Calculated properties

- BaSrO₄ (Cmmm): LDA static dielectric constant ε_0 19
- KGaSnS4 (I-4): r2SCAN+D3(BJ) static dielectric constant ε_0 7
- NaO₂Cl (C2/c), +0.5% axial strain in the [001] direction: r2SCAN+D3(BJ) static dielectric constant ε_0 4
- MgB2Se3S (Cm): r2SCAN static dielectric constant ε_0 10
- SrCuH₃ (Cmc2₁), 5 GPa: r2SCAN static dielectric constant ε_0 11
- Ca3GeF2 (Cmcm): r2SCAN static dielectric constant ε_0 23
- PbHgSSe (P3m1): PBEsol (remark: doubtful) static dielectric constant ε_0 31
- zinc cyanamide (C2/m): PBEsol static dielectric constant ε_0 17
- PbSi7C8 (F-43m): PBEsol static dielectric constant ε_0 12
- CsKRb₂Li₄Te₄ (I4mm), under biaxial strain of +1.5% in the (001) plane: r2SCAN static dielectric constant ε_0 9
- molybdenum trioxide (P6₃): r2SCAN static dielectric constant ε_0 16 [lab value: MoO3 (phase not stated): static permittivity 12 (77 K, at 10 kHz)]
- RbKTl₂S₂ (Pm): r2SCAN+D3(BJ) static dielectric constant ε_0 9
- K4HClBr2 (P2/m), +2.25% biaxial strain in the (001) plane, other dimensions held: r2SCAN static dielectric constant ε_0 7
- CsLiI2 (P4/nmm), -1.5% uniaxial strain along [001]: PBEsol static dielectric constant ε_0 8
- NaAuPbTe2 (P2/c): PBEsol static dielectric constant ε_0 22
- SrCaAl4O8 (F-43m): PBEsol static dielectric constant ε_0 10
- K₂CdTe₂ (Ibam): r2SCAN static dielectric constant ε_0 9
- radium oxide (P6₃/mmc): r2SCAN static dielectric constant ε_0 25
- Y₂OH₄ (R-3m): r2SCAN static dielectric constant ε_0 20
- Cs₂Na₂OI₂ (I4/mmm): PBEsol static dielectric constant ε_0 10
- Rb₂Sb₂SSe₃ (P1): PBEsol static dielectric constant ε_0 15
- LuSc₃N₂O₃ (Cm): PBEsol static dielectric constant ε_0 23
- NaLiCuPS4 (I-4): r2SCAN+D3(BJ) static dielectric constant ε_0 8
- CdB2SiO6 (R-3): r2SCAN static dielectric constant ε_0 9
- calcium pyroantimonate (C2/m): r2SCAN+D3(BJ) static dielectric constant ε_0 9
- Rb₃BAs₂ (C2/c), [001]–[010] shear strain: +5.4%: PBEsol static dielectric constant ε_0 9
- SrInAlTeSe₃ (Aem2): PBEsol static dielectric constant ε_0 11
- R-niobium pentoxide, -3% axial strain in the [001] direction: r2SCAN static dielectric constant ε_0 86 [lab value: unstrained Nb2O5 (amorphous): static permittivity 41.4 (ac value)]
- BaPbCdO₂Cl₂ (Cm), at the lattice parameters of SrPbCdO₂Cl₂: PBEsol static dielectric constant ε_0 13
- CsBiS₂ (R3m): PBEsol static dielectric constant ε_0 35
- KNa2LaI6 (R3), +1.5% biaxial strain in the (0001) plane, other dimensions held: PBEsol static dielectric constant ε_0 7
- CaPtAs₂O₈ (C2/m), ε_biax = +2% in the (001) plane, all other strains zero: PBEsol static dielectric constant ε_0 12